{"formula": "reaction 2 TaI5(g) + 11 Al(CH3)3(g) → Ta2Al(s) + 10 Al(CH3)2I(g) + 13 CH3(g)", "xc": "RPBE//rev-vdW-DF2", "remark": "this method missed its lab check, putting depositions too far uphill", "electronic energy change of the reaction, ΔE [eV]": 16.71, "Gibbs reaction energy at 200 °C, all gases at 1 bar each [eV]": 8.72, "Gibbs reaction energy at 300 °C, all gases at 1 bar each [eV]": 7.27, "Gibbs reaction energy at 400 °C, all gases at 1 bar each [eV]": 5.85}
{"formula": "the reaction MoH2(EtCp)2(g) + 14 O2(g) → Mo(s) + 14 CO2(g) + 10 H2(g)", "xc": "rev-vdW-DF2", "remark": "this method missed its lab check, putting depositions too far uphill", "electronic energy change of the reaction, ΔE [eV]": -54.11, "Gibbs reaction energy at 200 °C, all gases at 1 bar each [eV]": -60.34, "Gibbs reaction energy at 300 °C, all gases at 1 bar each [eV]": -61.36, "Gibbs reaction energy at 400 °C, all gases at 1 bar each [eV]": -62.42}
{"formula": "reaction NiCp2(g) + SiH3CH3(g) → NiSi(s) + 11/5 CpH(g) + 7/5 H2(g)", "xc": "r2SCAN+rVV10//rev-vdW-DF2", "remark": "this method missed its lab check, putting depositions too far uphill", "electronic energy change of the reaction, ΔE [eV]": -0.59, "Gibbs reaction energy at 200 °C, all gases at 1 bar each [eV]": -1.52, "Gibbs reaction energy at 300 °C, all gases at 1 bar each [eV]": -1.70, "Gibbs reaction energy at 400 °C, all gases at 1 bar each [eV]": -1.88}
{"formula": "Co(CO)₄(g) + SiH₂Cl₂(g) → CoSi(s) + 4 CO(g) + 2 HCl(g)", "xc": "RPBE//rev-vdW-DF2", "remark": "this method missed its lab check, putting depositions too far uphill", "electronic energy change of the reaction, ΔE [eV]": 2.52, "Gibbs reaction energy at 200 °C, all gases at 1 bar each [eV]": -0.12, "Gibbs reaction energy at 300 °C, all gases at 1 bar each [eV]": -0.62, "Gibbs reaction energy at 400 °C, all gases at 1 bar each [eV]": -1.12}
{"formula": "the reaction Ir(CH2CHCH2)3(g) + 18 H2O(g) → Ir(s) + 9 CO2(g) + 51/2 H2(g)", "xc": "optB88-vdW//rev-vdW-DF2", "remark": "this method missed its lab check, putting depositions too far uphill", "electronic energy change of the reaction, ΔE [eV]": 6.16, "Gibbs reaction energy at 200 °C, all gases at 1 bar each [eV]": -6.21, "Gibbs reaction energy at 300 °C, all gases at 1 bar each [eV]": -7.85, "Gibbs reaction energy at 400 °C, all gases at 1 bar each [eV]": -9.57}
{"formula": "the reaction 1/2 [Cu(iPr-amd)]2(g) + 3 Al(CH3)3(g) → CuAl2(s) + Al(iPr-amd)(CH3)2(g) + 7/4 C2H4(g) + 7/2 CH4(g)", "case": "iPr-amd: N,N'-diisopropylacetamidinate", "xc": "RPBE//rev-vdW-DF2", "remark": "this method missed its lab check, putting depositions too far uphill", "electronic energy change of the reaction, ΔE [eV]": -3.03, "Gibbs reaction energy at 200 °C, all gases at 1 bar each [eV]": -4.03, "Gibbs reaction energy at 300 °C, all gases at 1 bar each [eV]": -4.25, "Gibbs reaction energy at 400 °C, all gases at 1 bar each [eV]": -4.45}
{"formula": "W(C₆H₆)₂(g) + 2 SiHCl₃(g) + 2 H₂(g) → WSi₂(s) + 2 C₆H₆(g) + 6 HCl(g)", "xc": "optB88-vdW//rev-vdW-DF2", "remark": "this method missed its lab check, putting depositions too far uphill", "electronic energy change of the reaction, ΔE [eV]": 1.43, "Gibbs reaction energy at 200 °C, all gases at 1 bar each [eV]": -0.60, "Gibbs reaction energy at 300 °C, all gases at 1 bar each [eV]": -1.02, "Gibbs reaction energy at 400 °C, all gases at 1 bar each [eV]": -1.44}
{"formula": "the reaction Rh(acac)3(g) + 9 Zn(C2H5)2(g) → Rh(s) + 9 Zn(g) + 45/2 C2H4(g) + 6 CO(g) + 21/2 H2(g)", "case": "acac: acetylacetonate", "xc": "r2SCAN+rVV10//rev-vdW-DF2", "remark": "this method missed its lab check, putting depositions too far uphill", "electronic energy change of the reaction, ΔE [eV]": 35.74, "Gibbs reaction energy at 200 °C, all gases at 1 bar each [eV]": 7.78, "Gibbs reaction energy at 300 °C, all gases at 1 bar each [eV]": 2.72, "Gibbs reaction energy at 400 °C, all gases at 1 bar each [eV]": -2.31}
{"formula": "reaction Ir(EtCp)(cod)(g) + Al(C2H5)3(g) → IrAl(s) + cyclo[C(CCH2)CHCHCHCH](g) + 7 C2H4(g) + H2(g)", "case": "cod: 1,5-cyclooctadiene", "xc": "RPBE//rev-vdW-DF2", "remark": "this method missed its lab check, putting depositions too far uphill", "electronic energy change of the reaction, ΔE [eV]": 3.34, "Gibbs reaction energy at 200 °C, all gases at 1 bar each [eV]": -2.69, "Gibbs reaction energy at 300 °C, all gases at 1 bar each [eV]": -3.80, "Gibbs reaction energy at 400 °C, all gases at 1 bar each [eV]": -4.90}
{"formula": "overall reaction TiCl₄(g) + 4 SiH₂Cl₂(g) = TiSi₂(s) + 2 SiCl₂(g) + 8 HCl(g)", "xc": "r2SCAN+rVV10//rev-vdW-DF2", "remark": "this method missed its lab check, putting depositions too far uphill", "electronic energy change of the reaction, ΔE [eV]": 9.84, "Gibbs reaction energy at 200 °C, all gases at 1 bar each [eV]": 6.51, "Gibbs reaction energy at 300 °C, all gases at 1 bar each [eV]": 5.86, "Gibbs reaction energy at 400 °C, all gases at 1 bar each [eV]": 5.22}
{"formula": "reaction 1/2 Ru(s) + RuOF4(g) → 1/2 RuO2(s) + RuF4(g)", "xc": "optB88-vdW//rev-vdW-DF2", "remark": "this method missed its lab check, putting depositions too far uphill", "electronic energy change of the reaction, ΔE [eV]": -0.16, "Gibbs reaction energy at 200 °C, all gases at 1 bar each [eV]": -0.26, "Gibbs reaction energy at 300 °C, all gases at 1 bar each [eV]": -0.28, "Gibbs reaction energy at 400 °C, all gases at 1 bar each [eV]": -0.30}
{"formula": "the reaction 3 [AlCl3]2(g) + 1/2 [ScI3]2(g) + 6 H2(g) → Al3Sc(s) + 3 AlCl2I(g) + 12 HCl(g)", "xc": "rev-vdW-DF2", "remark": "this method missed its lab check, putting depositions too far uphill", "electronic energy change of the reaction, ΔE [eV]": 16.15, "Gibbs reaction energy at 200 °C, all gases at 1 bar each [eV]": 11.93, "Gibbs reaction energy at 300 °C, all gases at 1 bar each [eV]": 11.08, "Gibbs reaction energy at 400 °C, all gases at 1 bar each [eV]": 10.25}